Calculated properties

According to RPBE on rescaled rev-vdW-DF2 geometries, Si substituting for one Al atom at a depth of 2.9 Å in Al-terminated NiAl(100) (remark: the same calculation in rev-vdW-DF2 missed its lab check on pure metals) has an E_seg (vs. equivalent site 5.7 Å deep, negative when this site is preferred) of 0.12 eV.
According to HSE06 on r²SCAN geometries (VASP), germanium occupying the carbon site at a triple Shockley fault with (5,3) stacking on the (0001) plane of silicon carbide (SiC) in P63mc (4H polytype, Zhdanov numbers counted towards the Si face, charge 0) (remark: not checked against measurements) has a ΔE_seg = E(site nearest fault plane) − E(bulk cubic site) of 0.007 eV and a segregation energy E_seg from the bulk cubic (k) site to the most favourable site near the fault (negative for binding) of 0.001 eV.
According to RPBE on rescaled r²SCAN geometries (VASP), Ca on Ru's site at the intrinsic stacking fault on (111) in Ru in Fm-3m (remark: not checked against measurements; the reference site may not be converged) has a segregation energy at the site closest to the fault plane (negative = bound) of 0.822 eV and a segregation energy at the lowest-energy site near the fault (negative = bound) of -0.121 eV.
According to HSE06 on r²SCAN geometries (VASP), Cu interstitial at the (111) intrinsic stacking fault in germanium (Ge) in Fd-3m (charge +1) (remark: not checked against measurements) has a segregation energy at the lowest-energy site in the fault (negative = bound) of -0.117 eV.